First-principles data

crystal & symmetry & system & measured & method & result \\
\hline
Mg3HgTe4 & P-43m & -1.5% uniaxial strain along [001] & - & HSE06 & lowest ω$_{opt}$(Γ) (< 0 if imaginary) 35.29 1/cm \\
ZrCuGe & P63/mmc & - & - & HSE06 & lowest ω$_{opt}$(Γ) (< 0 if imaginary) 72.53 1/cm \\
MgCdZnS3 & R3m & +2% uniaxial strain along [11-20] & - & r2SCAN & lowest ω$_{opt}$(Γ) (< 0 if imaginary) 44.75 1/cm; relative permittivity ε$_r$ (electronic contribution, averaged over directions) 4.819; isotropically averaged refractive index n(λ → ∞) 2.195 \\
LiRh$_2$NiC & P4/mmm & same cell size and shape as MgRh$_2$NiC & - & PBEsol & lowest ω$_{opt}$(Γ) (< 0 if imaginary) 11.93 1/cm \\
TaMoSi$_3$C$_5$ & R3m & - & - & r2SCAN & lowest ω$_{opt}$(Γ) (< 0 if imaginary) 71.22 1/cm \\
V$_2$Te & P4/nmm & - & - & vdW-DF3-opt2 & lowest ω$_{opt}$(Γ) (< 0 if imaginary) 30.12 1/cm \\
Zn3TiRh4 & P4/mmm & on the lattice of Al3TiRh4 & - & PET-OMAD-S (machine-learned potential) & lowest ω$_{opt}$(Γ) (< 0 if imaginary) 95.45 1/cm \\
Cd$_3$ZnTe$_3$S & Pmm2 & uniaxial strain ε = -1% along [001] & - & r2SCAN & lowest ω$_{opt}$(Γ) (< 0 if imaginary) 31.66 1/cm \\
ordered GaP$_{0.75}$Sb$_{0.25}$ & I$\bar{4}$2m & - & - & PBEsol & lowest ω$_{opt}$(Γ) (< 0 if imaginary) 79.73 1/cm; direction-averaged lattice contribution to the thermal conductivity at 300 K 29.48 W/(m K); basal-plane (⊥ c) lattice thermal conductivity at T = 300 K 31.32 W/(m K); lattice thermal conductivity κ$_L$ along c at 300 K 25.80 W/(m K); average κ$_L$ at 300 K (isotopically pure) 31.07 W/(m K) \\
WHfNbO6 & P1 & on the lattice of WHfTiO6 & - & MACE-MPA-0 (machine-learned potential) & lowest ω$_{opt}$(Γ) (< 0 if imaginary) 50.84 1/cm \\
ScBiSb2Se2Te4 & Pm & +1.5% biaxial strain in the (010) plane & - & r2SCAN+D3(BJ) & lowest ω$_{opt}$(Γ) (< 0 if imaginary) 37.85 1/cm \\
Ba$_3$Sc$_2$Cu$_2$O$_5$S$_2$ & I4/mmm & - & - & r2SCAN & lowest ω$_{opt}$(Γ) (< 0 if imaginary) 43.62 1/cm; relative permittivity ε$_r$ (electronic contribution, averaged over directions) 5.350; isotropically averaged refractive index n(λ → ∞) 2.313; n$_e$ − n$_o$ -0.108 \\
ZrTa$_2$Ru & P4mm & - & - & PET-OMAD-S (machine-learned potential) & lowest ω$_{opt}$(Γ) (< 0 if imaginary) 110.5 1/cm \\
LiSrP & P$\bar{6}$m2 & +2.4% (11$\bar{2}$0) biaxial strain & - & SG4 & lowest ω$_{opt}$(Γ) (< 0 if imaginary) 114.4 1/cm \\
BaZnS$_2$ & R$\bar{3}$m & - & - & PET-OMat-S (machine-learned potential) & lowest ω$_{opt}$(Γ) (< 0 if imaginary) 75.94 1/cm \\
InSb & - & +1.5% (111) biaxial strain & unstrained InSb (F-43m): thermal conductivity 16 W/(m K) (300 K, lattice part); unstrained InSb (sphalerite, F-43m): thermal conductivity 16 W/(m K) (300 K); unstrained InSb (zincblende, F-43m): thermal conductivity 18 W/(m K) (298 K) & PBEsol & lowest ω$_{opt}$(Γ) (< 0 if imaginary) 167.7 1/cm; direction-averaged lattice contribution to the thermal conductivity at 300 K 13.08 W/(m K); basal-plane (⊥ c) lattice thermal conductivity at T = 300 K 13.00 W/(m K); lattice thermal conductivity κ$_L$ along c at 300 K 13.24 W/(m K); average κ$_L$ at 300 K (isotopically pure) 13.16 W/(m K) \\